1. trigonal MoN$_2$Ta(10-10) surface (P-3m1, #164), film 12.4 angstroms in thickness: DFT-HSE06 DOS within ~0.2 eV of E$_F$ 0.289 states/eV per atom
2. tetragonal palladium sulfide, substitutional sodium on the palladium site (Na$_\text{Pd}$) (site 1 of 3), Na doping level: 12.5%: DFT-r2SCAN total magnetic moment per cell 0.903 Bohr magnetons, maximum atom-resolved spin moment 0.213 Bohr magnetons